Computed values

Within CCSD(T)//ωB97X-D3(BJ), the gas-phase EI fragmentation BI2 + e⁻ → [BI]⁺ + I + 2e⁻ (remark: not checked against measurements) is found to have a reaction threshold energy from thermochemistry at 0 K of 11.23 eV.